Q: What does SevenNet-l3i5 (machine-learned potential) give for a neutral missing W atom (site 1 of 2) in TaWMoP₃ (tantalum tungsten molybdenum phosphide) in Pmm2 (48-atom supercell, elemental reference states)?
A: The defect formation energy is 1.06 eV.

Task: estimate the r2SCAN+rVV10 result for a neutral Ag-on-Au antisite (5-fold site) in La2Au3AgSi4 in P-4m2 (30-atom cell, from the pure elements).
Answer: defect formation energy 0.98 eV

Task: estimate the r2SCAN+SOC result for a neutral missing Nb atom (10-fold site) in intermetallic Nb₄Sn₃ in I4/mmm (35-atom supercell, Nb-rich conditions) (remark: doubtful: it includes the strain energy of another functional's geometry).
Answer: defect formation energy 1.95 eV

Q: What does DFT-LDA give for a neutral Pt-on-Al antisite (next to 6 Al and 8 Ni) in PtNi5Al6 in Pmmm (24-atom cell, from the pure elements) (remark: doubtful: it includes the strain energy of another functional's geometry)?
A: The defect formation energy is 0.45 eV.